First-principles data

| formula | symmetry | method | result |
|---|---|---|---|
| Nb7V | I4/mmm | DFT-r2SCAN | field gradient Vzz (V) 0.90 ×10²¹ V/m²; field gradient's asymmetry (V) 0.06; quadrupole coupling size (V) 1.14 MHz; highest NQR line (V) 0.243 MHz |
| BaMg11Al | C2/m | DFT-r2SCAN | absorption of a small sphere in water (400 to 700 nm) 9.7 μm²/μm³; absorption of a small sphere in water (700 to 1350 nm) 2.3 μm²/μm³ |
| Sc6SbSe5 | C2/m | DFT-r2SCAN | wavelength (dip in reflectance) 580 nm; reflectance (dip in reflectance) 15 % |
| BaHfS3 | Pnma | DFT-r2SCAN | theoretical least direct gap with spin-orbit coupling 1.17 eV |
| Cs2LiCdF6 | Fm-3m | DFT-r2SCAN | net moment 0.10 μB per atom |
| WNi4 | I4/m | DFT-r2SCAN | electrons per atom (filled shells, W 5d) 5.1; band centre from the Fermi level (filled shells, W 5d) -3.51 eV; electrons per atom (filled shells, Ni 3d) 8.8; band centre from the Fermi level (filled shells, Ni 3d) -2.09 eV |
| Y₃Mg₃PdPtCu | P-6, #174 | DFT-r2SCAN | resistivity times mean free path along worst axis 26.7 ×10⁻¹⁶ Ω m² |
| ReIr | P-6m2 | DFT-r2SCAN | interband ε2 (0.5 eV) 16; interband ε2 (0.75 eV) 19; interband ε2 (1 eV) 23; interband ε2 (1.25 eV) 21; interband ε2 (1.5 eV) 20; interband ε2 (2 eV) 23 |